Computed values

According to BEEF-vdW, monoclinic Ru7Ni (space group No. 10) (on the lattice of Fe7Ni) has an average DOS within approximately ±0.2 eV of the Fermi level of 1.138 states/eV per atom.